Computed values

Formula  Symmetry  System  Theory  Remark  Substitutional energy [eV]
Ge7S3Se2Te2  P1  I substituting for Te (site 2 of 2), 1 in 4  hybrid DFT (HSE06)  doubtful: it includes the strain energy of another functional's geometry  1.12
MgS7SeZn7  P3m1  nitrogen dopant on a sulfur site (site 6 of 7), site fraction 1/21  r2SCAN+D3(BJ)-ATM  -  3.74
VMo7  P4/mmm  Ta substituting for V, 1 in 4  DFT (r2SCAN)  -  -0.02
Cr4VTe8  P-3m1  Se substituting for Te (3-fold site), 1 in 16  MS-B86bl  doubtful: it includes the strain energy of another functional's geometry  -0.40